DFT results

HSE06 hybrid DFT predicts that the N_{O}-F_{i} associate in alpha-quartz SiO2 (charge -1, spin 1/2, about C1 symmetry, nucleus: O with 2 Si at 1.59 to 1.72 Å, 2.5 Å from the atom with the most spin) has an atomic p spin population ρ_p (PAW sphere) of 0.016 electrons.
HSE06 hybrid DFT predicts that the H_{i}-N_{i} associate in monoclinic HfO2 (charge -1, spin 1/2, about C1 symmetry, nucleus: O with 4 Hf at 2.10 to 2.28 Å and 1 H at 2.20 Å, 2.58 Å from the atom with the most spin) (remark: this charge is never the stable one) has an atomic p spin population ρ_p (PAW sphere) of 0.012 electrons.
HSE06 hybrid DFT gives the Ge_{N} defect in β-Si3N4 (charge -2, spin 1/2, on the N site with 3 Si at a mean 1.74 Å, about Cs symmetry, nucleus: N with 3 Si at 1.72 to 1.76 Å, 3.09 Å from the atom with the most spin) (remark: this charge is never the stable one) an atomic p spin population ρ_p (PAW sphere) of 0.019 electrons.